Simulation summary

compound  case  method  remark  electrical resistivity as a 5 nm thin film at 295 K [micro-ohm cm]  electrical resistivity as a 10 nm thin film at 295 K [micro-ohm cm]  electrical resistivity as a 20 nm thin film at 295 K [micro-ohm cm]  electrical resistivity as a 50 nm thin film at 295 K [micro-ohm cm]
MoPt2-type WPt$_{2}$  orientation-averaged, single crystal, diffuse surface scattering (p = 0)  r2SCAN + a Boltzmann size-effect model  not checked against measurements; its bulk resistivity comes from a calculation that missed its lab check  35.9  29.1  25.7  23.6